[r²SCAN+rVV10 and r²SCAN] Tl4GeS4 [Cc, #9]: main Raman peak position = 346 cm-1, area percentage of the strongest Raman peak = 18, scattering efficiency of the strongest Raman-active phonon = 2100 ×10⁻⁹ per cm per sr, sum of the scattering efficiencies of all Raman lines = 12000 ×10⁻⁹ per cm per sr, average electronic contribution to the dielectric constant = 7.69